First-principles data

Be2(BH4)F3 in P2_1, monoclinic, orbitals: B Be F H by r²SCAN+rVV10 → share of F p at the top of a free layer's filled states 1 %, share of H s at the top of a free layer's filled states 45 %, share of B s at the bottom of a free layer's empty states 10 %, share of B p at the bottom of a free layer's empty states 3 %, share of Be s at the bottom of a free layer's empty states 45 %, share of Be p at the bottom of a free layer's empty states 10 %